DFT results

r2SCAN with half a core hole run on a-InGaZnO₄ at a low density of 5.24 g/cm³, O atom (neighbours Ga at 1.90 Å (which has 4 O), Ga at 1.93 Å (5 O), In at 2.06 Å (4 O); 2.32 Å from the defect) at an O vacancy (charge +2; the missing O was bonded to 1 In, 1 Ga and 1 Zn; nearest metals Ga at 2.1 Å, In at 2.4 Å, Zn at 2.4 Å, Zn at 2.8 Å and In at 3.2 Å) (remark: such values missed their lab check; a learned potential made the glass) finished: shift of the onset of the O K-edge absorption (relative to the same atom without the defect) = -0.73 eV, shift of the centroid of the O K-edge absorption (relative to the same atom without the defect) = -0.56 eV
rev-vdW-DF2//r2SCAN+rVV10 run on Ta(110) slab, initially bare, with Cl surface coverage of 6.5 atoms per square nanometre, removal of one surface atom as TaCl5(g), lateral cell area of 0.92 nm² (remark: not checked against measurements; an upper bound) finished: removal energy (at the easiest site found, with any ligands taken from the surface) = 9.56 eV
DD-PBE0 on HSE06 geometries run on baddeleyite (O₂Zr), v_O-Ca_Zr, charge -1, spin 1/2, on the O site with 3 Zr at a mean 2.09 Å, about C1 symmetry, nucleus: Zr with 6 O at 2.05 to 2.27 Å, 3.48 Å from the atom with the most spin (remark: hardly checked against measurements for such a metal; much of the isotropic part may be the PAW potential's error; the isotropic part is numerically unsure by about 3 MHz; the orbital term is left out, and may be large; the isotropic part lacks core polarization) finished: isotropic ⁹¹Zr hyperfine coupling a = -44.3 MHz
HSE06 on r2SCAN geometries run on amorphous In-Ga-Zn oxide (In:Ga:Zn = 1:4:1), Ga atom (bonded to 4 O at 1.82 to 1.88 Å) (the 3rd highest in coupling of 3 such), defect-free, quenched sample 3 (remark: such values missed their lab check; a learned potential made the glass) finished: quadrupole coupling C_Q of ⁷¹Ga = 12.4 MHz
DFT (r2SCAN) run on substitutional Cu (Ni site) at the (011) twin boundary of NiSi in the MnP structure, with 1.51 solute atoms per square nanometre finished: shortest Cu-Si distance = 2.38 Å, shortest Cu-Ni distance = 2.58 Å, Bader charge of the Cu solute = -0.12 e, expansion normal to the boundary, relative to the clean one = 0.04 Å
r2SCAN+rVV10 run on fluorinated (111) facet of bixbyite In₂O₃ carrying 3.4 F per square nanometre, ligand transfer F* + SiCl2(CH3)2 → Cl* + SiFCl(CH3)2, which hands Cl to a top In atom (originally bonded to 3 O and 3 F), lateral cell area of 1.78 nm² (remark: not checked against measurements; the reagent may bind far more strongly at the surface's O) finished: adsorption energy before reaction (negative if bound) = -0.49 eV
DFT (r2SCAN) run on MgO, point defect Rh_Mg, M_tot = 0 μ_B at q = +1, M_tot = 1 μ_B at q = 0 (remark: from an extrapolated curve; such barriers missed their lab check, and real ones can be far lower) finished: classical capture barrier from the configuration-coordinate curves (electron capture at charge +1) = 0.22 eV
r2SCAN+rVV10 run on an O vacancy near the interface of HfO2/SiO2 on Si0.75Ge0.25(001) strained to Si, 0.3 Å into the Si0.75Ge0.25 from interface 1, the upper (001) face of Si0.75Ge0.25 against SiO2, total charge 0, reaction: Si-Si + H2S → Si-SH + H-Si (remark: one path at one site in one model; an end point may not be fully relaxed; the path dips below its end; not checked against measurements) finished: reaction energy (final less initial state) = 1.47 eV
ωB97M-V/SMD//B3LYP-D4 run on aqueous reaction of the HF₂⁻ ion with GeF₃-NHGe(OH)₃ (a model cluster for the oxidised surface of germanium nitride) that breaks the Ge–N bond, 3 additional explicit H₂O, etchant at 1 mol L⁻¹, associative reaction path (remark: this method missed its lab check) finished: gas-phase electronic part of the Gibbs energy barrier at 25 °C = -7.6 kJ/mol, continuum solvation part of the Gibbs energy barrier at 25 °C = 65.4 kJ/mol, zero-point part of the Gibbs energy barrier at 25 °C = -6.2 kJ/mol, thermal enthalpy part of the Gibbs energy barrier at 25 °C = 2.0 kJ/mol, entropic (-TΔS) part of the Gibbs energy barrier at 25 °C = -5.5 kJ/mol
rev-vdW-DF2 run on CH3 adsorbed on Si-terminated IrSi(011) (axes b < a < c) precovered with 4.4 PF3 per nm², simulation cell of 1.57 nm² in the surface plane finished: net Bader charge on the adsorbate = -0.59 e, work function change on adsorption = -0.03 eV, highest harmonic wavenumber of the adsorbate = 3085 cm-1
DFT (r2SCAN) run on amorphous Ga-Zn oxide (Ga:Zn = 1:1), H atom (of a hydroxyl; nearest O at 0.973 and 2.10 Å; its O has Ga at 1.86 Å (which has 4 O), Zn at 1.95 Å (4 O)) at interstitial H (charge +1; as a hydroxyl; nearest metals Ga at 2.4 Å, Zn at 2.6 Å, Zn at 2.9 Å, Ga at 3.2 Å and Zn at 3.2 Å) (remark: such values missed their lab check, which had only other elements; a learned potential made the glass; includes a lasting rearrangement of the glass) finished: quadrupole coupling C_Q of ²H = 0.271 MHz, field-gradient asymmetry η = 0.09
BEEF-vdW on rescaled rev-vdW-DF2 geometries run on inward diffusion of F at the Al/Co-terminated CoAl(110) surface, the most weakly bound atom of an adsorbed layer of 10.3 F atoms/nm² (7 per cell), with the others left on the surface, from its most stable site on the surface to that 2.15 to 4.3 Å deep (remark: not checked against measurements; magnetic, but relaxed without spin; metastable, as a structure with another adatom moved lies lower; the saddle leads to a state with another adatom moved) finished: overall barrier (without zero-point energy) = 4.06 eV